DFT results

We ran LAK on r2SCAN geometries on an In atom (bonded to 5 O; 2.72 Å from the defect) at an O vacancy (charge +2; the missing O was bonded to 1 In, 1 Ga and 1 Zn; nearest metals Zn at 2.2 Å, Ga at 2.5 Å, In at 2.7 Å, Ga at 3.2 Å and In at 3.4 Å) in a-InGaZnO₄ cooled at a rate of 3 × 10¹² K/s (remark: such values missed their lab check, which had only other elements; a learned potential made the glass) and found that its ¹¹⁵In nuclear quadrupole coupling constant (C_Q) is -457 MHz.